First-principles data

Compound  Functional  Remark  Rate per path of exchange with a surface atom (25 °C) [s⁻¹]  Rate per path of exchange with a surface atom (100 °C) [s⁻¹]  Rate per path of exchange with a surface atom (250 °C) [s⁻¹]  Rate per path of exchange with a surface atom (400 °C) [s⁻¹]
lone Ru adatom on the Pd-alloyed Ta(110) surface, with Pd in 25% of top-layer sites  transition-state theory on r2SCAN+rVV10  not checked against measurements; the added element's arrangement is assumed; the prefactor is assumed, and may be tenfold off  0.0081  6.6  14000  930000